VSn2S6 (space group C2/m), sheet, 2 layers
functional: PBE+D3(BJ)
work function: 5.89 eV

NbVS2Se2, sheet
functional: RPBE
remark: doubtful
work function: 5.28 eV

Nb2STe2Se, atomically thin sheet
functional: optB86b-vdW
work function: 5.19 eV

white tin (tin), (110) facet, d_slab = 8.4 Å
functional: DFT-LDA
work function: 4.68 eV
measured: Sn (β, tetragonal, I41/amd): work function 4.38 eV (photoelectric)